hydrogen transfer from adsorbed SiH₃N(C(CH₃)(NCH₃))(CH₃) to the Ni-terminated δ-Ni₂Si(100) surface (b < a < c cell) leaving adsorbed SiH₂N(C(CH₃)(NCH₃))(CH₃) by rev-vdW-DF2 (remark: this method missed its lab check; it probably has a faster way to split) -> forward barrier Ea,fwd, referenced to the adsorbed reactant 0.01 eV, ETS − E(gas-phase reactant) -2.81 eV
amorphous Al2O3 with 7.2 OH per nm², N atom (bonded to 2 N) of intact adsorbed benzotriazole, coverage 0.90 per nm² by r²SCAN+rVV10 (remark: one small patch, and a learned potential made the glass; the surface is metastable, as it has a lower form) -> shortest N–N bond length 1.31 Å, max. N-N bond distance 1.32 Å, height above the topmost non-hydrogen atom of the adsorbate-free surface -0.3 Å
a-Ta₂O₅ slab with 4.7 surface OH per nm², reaction Ru(tmm)(CO)3 → Ru(tmm)(CO)2* + CO (Ru(tmm)(CO)3 = tricarbonyl(trimethylenemethane)ruthenium) at a full inhibitor layer of aniline (bound by aniline + OH* → C6H6N* + H2O; 3.9 per nm²), surface cell area 1.27 nm², p = 10 Pa by transition-state theory on rev-vdW-DF2//r²SCAN+rVV10 (remark: not checked against measurements; from a constrained structure, not a true saddle; one patch of a glass that a learned potential made; the final products' energy is unknown; the slab has a lower form; with estimated vibrations) -> log10(r_net / s⁻¹) per site at 150 °C, competing reactions neglected -46.9, log10(r_net / s⁻¹) per site at 250 °C, competing reactions neglected -38.1, log10(r_net / s⁻¹) per site at 350 °C, competing reactions neglected -32.1
Ru-on-Ru(0001) thermal ALD (Ru(cymene)(tmm) → CH₃OH), doses: 10 Pa for 2 s then 100 Pa for 10 s, with 5 s purges, cymene: p-cymene, tmm: trimethylenemethane by a mean-field microkinetic model on rev-vdW-DF2 (worse than guessing on published processes) (remark: this model missed its lab check; the model has no sink for the precursor's carbon, so any that stays limits growth; no growth of Ru, with solid C favoured; that may be false, as this functional puts deposition too far uphill) -> net Ru deposition per ALD cycle at 100 °C 0.00 atoms/nm², net Ru deposition per ALD cycle at 200 °C 0.00 atoms/nm², net Ru deposition per ALD cycle at 300 °C 0.00 atoms/nm², net Ru deposition per ALD cycle at 400 °C 0.00 atoms/nm²
vacant Ga site holding 3 added H near the interface between amorphous Al₂O₃ and the amorphous InGaZnO₄ beneath it, 0.4 Å into the a-InGaZnO₄ from interface 1 by hybrid DFT (HSE06) (remark: one site in one model; includes a wider rearrangement of the stack; this method missed its lab check) -> defect level (+4/0) above EV of a-InGaZnO₄ 1.32 eV
clean (110) facet of W, reaction [CH3O3S]* + Mo(CO)6 → [CH3O3S]Mo(CO)5* + CO at a full inhibitor layer of methanesulfonic acid (bound by MeSO3H → CH3SO3* + ½ H2; 6.1 per nm²), surface cell area 1.48 nm², p = 10 Pa by transition-state theory on rev-vdW-DF2//r²SCAN+rVV10 (remark: not checked against measurements; with estimated vibrations) -> log10(r_net / s⁻¹) per site at 150 °C, competing reactions neglected -14.5, log10(r_net / s⁻¹) per site at 250 °C, competing reactions neglected -12.3, log10(r_net / s⁻¹) per site at 350 °C, competing reactions neglected -10.7
reaction AlCl₃(AsH₃)(g) + e⁻ → AlCl₂(AsH₃)⁺(g) + Cl(g) + 2e⁻ by ωB97M-V//ωB97X-D3(BJ) (remark: not checked against measurements) -> reaction threshold energy from thermochemistry at 0 K 11.48 eV
magnesia (MgO) [Fm3̄m, No. 225], (110)-oriented surface, 16.3 Å thick slab, stepped cut, 4.20 × 5.93 Å surface cell by DFT (r2SCAN) (remark: may be a surface state) -> ionization potential (IP) of the highest occupied state 5.42 eV